Calculated properties

β-Ga2O3, Ni-for-Ga substitution (Ni_Ga), octahedral Ga site, charge +1
functional: HSE06
on-site force constant of Ni (softest direction): 30.2 eV/Å²
on-site force constant of Ni (intermediate direction): 34.2 eV/Å²
on-site force constant of Ni (stiffest direction): 34.5 eV/Å²